First-principles data

Crystal	Space group	Case	Method	Remark	Result
isolated system of one neutral hydrogen atom and one neutral yttrium atom	-	zero of energy at infinitely separated atoms, lowest electronic state obtained	scalar-relativistic ωB97M-V	not checked against measurements	interaction potential at an internuclear distance of 0.6 Å 64.88 eV; interaction potential at an internuclear distance of 0.7 Å 39.06 eV; interaction potential at an internuclear distance of 0.8 Å 23.99 eV; interaction potential at an internuclear distance of 0.9 Å 14.82 eV; interaction potential at an internuclear distance of 1 Å 8.970 eV; interaction potential at an internuclear distance of 1.1 Å 5.061 eV
bare Ru(0001)	-	reaction C4H9S* + H2 → BuSH + H* at a full inhibitor layer of butanethiol (bound by BuSH → C4H9S* + ½ H2; 5.7 per nm²), 1.57 nm² cell, gas at 10 Pa	transition-state theory on optB88-vdW//r2SCAN+rVV10	r2SCAN+rVV10 missed its lab check on layers' densities and losses; a higher saddle may lie on the way; a lower path may exist; the saddle may be that of another motion	log10(k_rev/s⁻¹) at 250 °C 12.6; log10 of the reaction probability per surface collision at 250 °C -13.1
ordered Hf0.5Zr0.5O2	#7	polar orthorhombic phase, Hf and Zr in alternate (001) planes, atom: O with 2 Hf at 2.12 to 2.24 Å and 2 Zr at 2.15 to 2.26 Å	r2SCAN ΔSCF	such values missed their lab check	O 1s core-level binding energy shift relative to the average over O sites in the perfect crystal 0.21 eV
gaseous Zr(OMe)	-	name: methoxozirconium	r2SCAN-D4//ωB97X-D3(BJ)	-	ΔE_elec (quartet − doublet) 0.07 eV
tetragonal (P42/nmc) ZrO2 with Y on 12.5% of the cation sites and compensating vacancies on 3.12% of the O sites, with the dopants filling adjacent cation planes in turn, normal to the polar phase's a axis	-	Zr28Y4O62 supercell, zero stress	HSE06 on r2SCAN+rVV10 geometries	not checked against measurements	theoretical bandgap (counting any defect levels) 5.57 eV
aqueous-phase H3O⁺-mediated hydrolysis of the Si–O linkage in phosphosilicate glass modeled as the Si(OH)3-OPO(OH)2 cluster	-	3 extra explicit H2O, [etchant] = 1 M, associative pathway	LC-ωPBE-D3(BJ)/SMD//B3LYP-D4	this method missed its lab check; probably too high, as the hydronium must stay beside the bond	G(reactant complex) − G(separated reactants) at 25 °C 8.8 kJ/mol; Gibbs free energy at 25 °C of adduct intermediate Int1 referenced to the infinitely separated reactants 42.1 kJ/mol; relative Gibbs energy of the adduct INT2 (25 °C, separated reactants as zero) 55.4 kJ/mol; relative Gibbs energy of the post-reaction complex (25 °C, separated reactants as zero) 15.3 kJ/mol
(2×1) Si(100) with H on every dimer atom, one each	-	etch step (*Si)2(*SiH)SiCl + Cl2(g) → (*Si)2SiCl2 + *SiHCl (Cl2 breaking the Si-Si dimer bond), in-plane supercell area: 1.18 nm2	transition-state theory on HSE06-D3(BJ)//r2SCAN+rVV10 with a ωB97M-V cluster correction	r2SCAN+rVV10 missed its lab check on barriers; a lower path may exist	base-10 logarithm of the forward rate per unoccupied site in s⁻¹, from the gas at 1 Torr, 25 °C -7.4; base-10 logarithm of the forward rate per unoccupied site in s⁻¹, from the gas at 1 Torr, 250 °C -3.0; base-10 logarithm of the forward rate per unoccupied site in s⁻¹, from the gas at 1 Torr, 600 °C -0.6; log10 of the unimolecular rate constant in s⁻¹ at 25 °C, adsorbed state to transition state -1.8; log10 of the unimolecular rate constant in s⁻¹ at 250 °C, adsorbed state to transition state 4.2; log10 of the unimolecular rate constant in s⁻¹ at 600 °C, adsorbed state to transition state 7.5
NiSi2	Fm-3m	free-standing 3.05 nm thick (110) film, 16 atomic layers, 300 K, current along [001]	RPBE on rescaled r2SCAN geometries	not checked against measurements	ballistic Landauer conductance per width 20.2 G₀/nm; ballistic Landauer conductance per cross-sectional area G/A 0.506 ×10¹⁵ S/m²; bulk-normalized ballistic conductance per area 0.889; fraction of bulk conductivity at the same constant scattering time 0.744
the gas-phase reaction BH2(NHMe) → BH3 + HN=CH2	-	-	transition-state theory on ωB97M(2)//PBE0-D3(BJ)	not checked against measurements; the saddle lies below the separated products	base-10 logarithm of the high-pressure limiting rate constant (in s⁻¹) at 200 °C -13.5; base-10 logarithm of the high-pressure limiting rate constant (in s⁻¹) at 300 °C -8.8; base-10 logarithm of the high-pressure limiting rate constant (in s⁻¹) at 400 °C -5.5
amorphous MoO3 with 4.1 × 10¹⁴ OH/cm² (model of Mo native oxide)	-	reaction O-H* + Ru(chd)(CO)3 → O-Ru(CO)3(chd·H)* (Ru(chd)(CO)3 = tricarbonyl(1,3-cyclohexadiene)ruthenium), 10 Pa gas pressure, 1.46 nm² cell	transition-state theory on rev-vdW-DF2//r2SCAN+rVV10	this method missed its lab check on sticking probabilities; an electron probably moves on adsorption; one patch of a glass that a learned potential made; the product can fall back, so it assumes a further step that takes 1 s; with estimated vibrations	log10 of the net turnover frequency in s⁻¹ at 150 °C, neglecting competing reactions -4.4; log10 of the net turnover frequency in s⁻¹ at 250 °C, neglecting competing reactions -6.4; log10 of the net turnover frequency in s⁻¹ at 350 °C, neglecting competing reactions -7.7; log10 of the net turnover frequency in s⁻¹ at 450 °C, neglecting competing reactions -8.7
non-crystalline GeO2	-	reaction Ge-O + H2 → Ge-H + H-O of one molecule with one Ge-O bond, local geometry of one site selected for a low transition state: Ge–O 1.77 Å, Ge–O–Ge 116°, 4 O nearest neighbours at the attacked Ge, 2 Ge at the leaving O	PBE0-D3(BJ) on r2SCAN+rVV10 geometries	the same calculation in r2SCAN+rVV10 missed its lab check on reaction energies; a learned potential made the glass; reducing the cations instead may be far more favourable	E(product) − E(empty glass) − E(free molecule) -0.22 eV
a-HfO2 (6.7 OH/nm²)	-	surface O atom (bonded to Hf, and to C of the adsorbate; accepting an H bond from O; 1.7 Å below the adsorbate-free surface's top heavy atom) beside intact adsorbed CF3COOH, areal coverage of 0.84 per square nanometer	r2SCAN ΔSCF on r2SCAN+rVV10 geometries	its lab check passed, but had no case like this; one small patch, and a learned potential made the glass; at best metastable, as a reacted form is lower; a bond of the surface opens	O 1s binding energy (referenced to the vacuum level of the adsorbate-free surface, calibrated to one measured line) 536.12 eV; O 1s chemical shift referenced to the substrate's own O 1s line 1.77 eV; O 1s XPS shift due to initial-state effects, measured from the substrate's own peak 0.94 eV; final-state contribution to the O 1s core-level shift relative to the substrate peak 0.83 eV
amorphous SiO2 with a monoclinic HfO2(001) overlayer	-	O atom (bonded to 1 Si at 1.65 Å and 2 Hf at 2.11 to 2.37 Å; 1.6 Å from the defect's centre; 0.1 Å into the amorphous SiO2 from the interface) at an O vacancy with added 2 H (charge +2; 0.1 Å into the monoclinic HfO2 from the interface) in a stack	HSE06 ΔSCF	atoms' shifts narrowly missed their lab check; one small model of the interface	ΔEB(O 1s) relative to the same atom in the defect-free system 0.99 eV
O vacancy in the near-interface region of SiO2 on polar-face GaN	-	3.6 Å from the Ga-face GaN (0001) interface (interface 1) into the amorphous SiO2, bonded to 2 Si	r2SCAN	one site in one model; shallow levels aren't counted; a nearby site is lower; a lower state of another sort isn't counted	stable charge state at the VBM of GaN 2 e; stable charge state for the Fermi level at the GaN conduction band minimum 0.00 e
aqueous-phase [RuF3(H2O)3]+	-	octahedral, spin multiplicity 3	ωB97M-V/SMD//B3LYP-D4 with 12 explicit outer waters	-	combined IAO charge of all outer-sphere H2O molecules 0.62 e
interstitial F in a stack of amorphous Al2O3 between TaN(001) electrodes with 4.8 extra O per nm²	-	d = 2.0 Å from the electrode's outermost plane, interface 1, 8.0×10¹³ cm^-2	LAK	one site in one model; not checked against measurements	formation energy at the metal gate Fermi level, chemical potential from F2 molecules -3.26 eV
wurtzite cadmium sulphide	-	interstitial W atom (W_i)	HSE06	a lower state may be missing; a further charge may be stable; this method missed its lab check	most positive thermodynamically stable charge state 3 e; lowest charge state that is stable 0.00 e
Cu2O(100) with 5.6 bridging OH/nm² (model of native copper oxide)	-	reaction O-H* + Ru(EtCp)(NC4H4) → O-Ru(EtCp)* + pyrrole (Ru(EtCp)(NC4H4) = (ethylcyclopentadienyl)(pyrrolyl)ruthenium), 10 Pa gas pressure, 1.43 nm² cell	transition-state theory on optB88-vdW//r2SCAN+rVV10	r2SCAN+rVV10 missed its lab check on sticking probabilities; a higher saddle may lie on the way	Arrhenius activation energy Ea with the adsorbed state as initial state, T = 250 °C 1.27 eV; log10 of the surface reaction rate constant relative to the adsorbed state, k in s⁻¹, T = 250 °C 0.5; log10(k_rev/s⁻¹) at 250 °C 10.4; log10 of the reaction probability per surface collision at 250 °C -6.8
tungsten aluminum boride MAB phase	-	r2SCAN cell and atomic positions, with b > a > c	r2SCAN + Boltzmann transport with a constant relaxation time	this method missed its lab check on Hall coefficients for a constant mean free path; a component's sign depends on the scattering that is assumed; so anisotropic that a polycrystal's value can lie far from the mean	ordinary RH (B ∥ a, B → 0, 295 K) -9.86 ×10⁻¹⁰ m³/C; ordinary RH at 295 K (H ∥ b, low-field limit, negative if electron-like) -1.98 ×10⁻¹⁰ m³/C; RH (ordinary, B → 0, B ∥ c, T = 295 K, negative if electron-like) -6.43 ×10⁻¹⁰ m³/C; 295 K ordinary Hall coeff. (low field, avg. over directions, − for electrons, + for holes) -6.09 ×10⁻¹⁰ m³/C
the gas-phase reaction AlHF2 → AlF2 + H	-	-	a collision-limit estimate on PBE0-D3(BJ) with Lindemann falloff	not checked against measurements	decadic logarithm of the maximum rate coefficient in s⁻¹ at 300 °C in 100 Pa of N2 -18.3
N on O's site in amorphous In-Zn oxide (In:Zn = 1:1)	-	at an O site originally bonded to Zn at 1.87 Å, Zn at 1.95 Å, In at 2.03 Å, Fermi level at the conduction band minimum, against ½N2 and ½O2	r2SCAN	a learned potential made the glass; not checked against measurements, and a related check on crystals missed; one site in one model	formation energy at charge +1 4.89 eV; formation energy at charge -1 4.32 eV
amorphous Ga-Zn mixed oxide with a molar Ga-to-Zn ratio of 1:1	-	O atom (of a hydroxyl; neighbours Ga at 1.83 Å (which has 4 O), Zn at 2.00 Å (4 O); H at 1.035 Å; 1.04 Å from the defect) at interstitial H (charge +1; as a hydroxyl; nearest metals Ga at 2.3 Å, Zn at 2.3 Å, Ga at 2.4 Å, Ga at 2.6 Å and Zn at 2.8 Å)	LAK on r2SCAN geometries	such values missed their lab check; a learned potential made the glass	¹⁷O C_Q 4.23 MHz; asymmetry parameter η of the electric field gradient tensor 0.72
polar orthorhombic (Pca21) HfO2 with Sn on 6.25% of the cation sites	-	Hf30Sn2O64 SQS (one configuration), (111) film, in-plane strain +2% biaxial, single domain, long axis labelled 1, polarization axis labelled 3 with its sense taken from the fluorite parent	r2SCAN	not checked against measurements	elastic stiffness coefficient c44 (Voigt notation) 90 GPa; elastic stiffness coefficient c55 (Voigt notation) 54 GPa; elastic stiffness coefficient c66 (Voigt notation) 110 GPa
gas-phase dissociative ionization e⁻ + tBuCHO → tBu + HCO⁺ + 2 e⁻	-	parent molecule: 2,2-dimethylpropanal	B2GP-PLYP-D3(BJ)//ωB97X-D3(BJ)	this method's mean absolute error is over its lab check's limit	thermochemical onset at 0 K 11.49 eV